Calculated properties

Task: estimate the sX-LDA result for a slab cut parallel to the (11-20) plane of AlPSZn (~13 Å thick, indexed on the ordered crystal's axes, outermost P replaced by Sb).
Answer: theoretical smallest valence-to-conduction band gap at the same k-point 2.008 eV

Q: What does hybrid DFT (HSE06) give for hexagonal AlC2GeNb4 (P-6m2, hexagonal) (remark: doubtful: it includes the strain energy of another functional's geometry)?
A: The E_f is -0.7 eV/atom.

Task: estimate the DFT (PBEsol) result for the (010) surface of MgCdSeTe (Cc) (13.2 Å film).
Answer: E_surf 0.3 J/m^2

Task: estimate the BLYP result for tetragonal Ga2HfZr2 (P4/mbm, tetragonal).
Answer: N(E) within ~0.4 eV of EF 1.057 states/eV per atom